First-principles data

Within SevenNet-l3i5 (machine-learned potential), YB6 in Pm-3m is found to have a formation energy of -0.4 eV/atom.
Within PBE, In2AlN3 in C2/m is found to have a formation energy of 0.0 eV/atom.
Fe4 Lu1 P12 in #204 was studied in RPBE (remark: doubtful: it includes the strain energy of another functional's geometry), where its formation energy equals -0.5 eV/atom.
Within TPSS, Ta2W3CN4 in P-6m2 (remark: doubtful: it includes the strain energy of another functional's geometry) is found to have a formation energy of -0.4 eV/atom.
O6 Pb1 Sr1 Ti2 in #99 was studied in SevenNet-l3i5+D3(BJ) (machine-learned potential), where its formation energy equals -2.8 eV/atom.
Within SevenNet-l3i5+D3(BJ) (machine-learned potential), BaSnTi2O6 in Amm2 is found to have a formation energy of -2.7 eV/atom.
Within r²SCAN, S3 Se1 V1 W1 in #156 (remark: doubtful: it includes the strain energy of another functional's geometry) is found to have a formation energy of -0.9 eV/atom.
Within PBE, B1 P2 Sc1 in #12 is found to have a formation energy of -0.6 eV/atom.
Co3 Ru1 in #65 was studied in RPBE, where its formation energy equals 0.2 eV/atom.
Within r²SCAN, Cd2 Sb2 Sr1 in #164 (remark: doubtful: it includes the strain energy of another functional's geometry) is found to have a formation energy of -0.6 eV/atom.
ordered AlAs0.5Sb0.5 in #160 was studied in PBE, where its formation energy equals -0.3 eV/atom.
Within SevenNet-l3i5 (machine-learned potential), a sheet of tantalum disulfide is found to have a formation energy of -1.1 eV/atom.
Within PBE, Al1 Ga2 in #139 is found to have a formation energy of 0.0 eV/atom.
Within SevenNet-0 (machine-learned potential), ordered PbZr0.5Hf0.5O3 in #123 is found to have a formation energy of -2.5 eV/atom.
lead hafnate in #74 was studied in LDA (remark: doubtful: it includes the strain energy of another functional's geometry), where its formation energy equals -3.0 eV/atom.
Within PET-OMAD-S (machine-learned potential), ordered Zr1.5Hf1.5N4 in #44 is found to have a formation energy of -1.7 eV/atom.
ordered Ba0.5Sr0.5NbO3 in #123 was studied in rSCAN (remark: doubtful: it includes the strain energy of another functional's geometry), where its formation energy equals -3.1 eV/atom.
Within LDA, cubic germanium telluride in #225 is found to have a formation energy of -0.1 eV/atom. In experiments on GeTe (R3m), the formation enthalpy is -0.16912 eV/atom (298 K).
Within PBE+U, Dy5 Eu5 Ge6 in #38 is found to have a formation energy of -0.6 eV/atom.
Within PBE, S1 Se1 W1 in #160 (remark: doubtful: it includes the strain energy of another functional's geometry) is found to have a formation energy of -0.7 eV/atom.
Within MACE-MPA-0 (machine-learned potential), SZO in #160 is found to have a formation energy of -3.4 eV/atom. Experiment gives SrZrO3 (Pnma) a formation enthalpy of -422.6 kcal/mol (298 K).
Co1 O3 Rb1 Tl2 in #59 was studied in PBE+U, where its formation energy equals -1.1 eV/atom.
Within SCAN, C2 Hf1 Ta1 V1 in #160 (remark: doubtful: it includes the strain energy of another functional's geometry) is found to have a formation energy of -0.6 eV/atom.
Within PBEsol, Au1 In2 Ni1 in #10 is found to have a formation energy of -0.2 eV/atom.
Within PBE, Co4 Ge1 Mg1 in #187 is found to have a formation energy of 0.1 eV/atom.
Br1 Nb1 P1 in #187 was studied in PBE+D3(BJ), where its formation energy equals -0.4 eV/atom.
Within PBE+U, Ba2 Mn3 O9 Pr1 in #165 is found to have a formation energy of -2.6 eV/atom.
Within PBEsol, Si4 Ti1 W1 in #22 is found to have a formation energy of -0.5 eV/atom.
Au1 Cu1 Ni2 Sn4 in #10 was studied in SevenNet-l3i5 (machine-learned potential), where its formation energy equals -0.2 eV/atom.
As2 Ga3 N4 Sb3 in #8 was studied in LDA (remark: doubtful: it includes the strain energy of another functional's geometry), where its formation energy equals 0.1 eV/atom.
Within optB88-vdW, ordered W0.5Mo0.5SeTe in #187 is found to have a formation energy of -0.3 eV/atom.
Pb4 S4 Se1 Sn1 in #160 was studied in SevenNet-l3i5 (machine-learned potential), where its formation energy equals -0.5 eV/atom.